Q: What does WC give for the (010) surface of orthorhombic PtPdGe2 (Pmc21, #26) (6.3 Å thick film)?
A: The DOS within ~0.2 eV of EF is 0.525 states/eV per atom.

Task: estimate the PET-OMat-S (machine-learned potential) result for monoclinic Ni3In2Bi2 (C2/m, #12).
Answer: VRH shear modulus G 33.11 GPa, Young's modulus (Voigt–Reuss–Hill average) 87.74 GPa, Poisson's ratio (Voigt–Reuss–Hill average) 0.325, speed of sound (longitudinal, polycrystalline) 3.580 km/s, shear sound speed (polycrystalline) 1.822 km/s and elastic Debye temperature θD 225.5 K

Q: What does HSE06 hybrid DFT give for the (11-20) surface of trigonal CdHgTe2 (P3m1, #156) (11.5 Å thick film)?
A: The calculated minimum direct band gap is 1.580 eV.

Task: estimate the PBE+D3(BJ) result for monoclinic BiTaS2Se2 (Cm, #8).
Answer: DOS within ~0.2 eV of EF 0.258 states/eV per atom

Task: estimate the DFT (PBEsol) result for anti-K2NiF4-type Ca4Bi2O.
Answer: mean atomic volume 26 Å³ per atom

Task: estimate the DFT (PBEsol) result for a neutral Zr vacancy defect (Vac_Zr) in monoclinic HfZrO4 (Pc, #7) (24-atom supercell).
Answer: average outward displacement of the defect's nearest neighbors 0.243 Å and displacement d_max of the most displaced host atom 0.855 Å

Q: What does rev-vdW-DF2 give for a neutral W-on-Se antisite (W_Se) in rhombohedral WMoS3Se (R3m, #160) (24-atom supercell)?
A: The M_tot per cell is 2.002 Bohr magnetons and the largest single-site spin moment (m_max) is 1.195 Bohr magnetons.

Task: estimate the PW91 result for the (001) surface of cubic Na (Pm-3n, #223) (10.8 Å thick film).
Answer: workfunction 2.6 eV
Experiment gives Na (Im-3m) a work function of 2.8 eV (approximate).

Task: estimate the r2SCAN meta-GGA result for the (11-20) surface of rhombohedral CsCd4P3 (R-3m, #166) (6.5 Å thick film).
Answer: valence band maximum below the vacuum level 4.2 eV

Q: What does DFT (PBEsol) give for the (11-20) surface of hexagonal FeCo5 (P-6m2, #187) (6.1 Å thick film)?
A: The workfunction is 4.5 eV.

Q: What does DFT (PBE) give for Fe at the Co position (Fe_Co) in C15 TaCo2 (Fd-3m, #227) (1/16 substitution)?
A: The cell length a is 6.726 Å, the doped-site bond distance d_avg, averaged over the 6 nearest neighbours is 2.362 Å and the relative change in mean atomic volume is 0.271 %.

Task: estimate the DFT (PBE) result for Hf at the Y position (Hf_Y) in rocksalt YSb (1/16 substitution).
Answer: DOS within ~0.4 eV of EF 0.185 states/eV per atom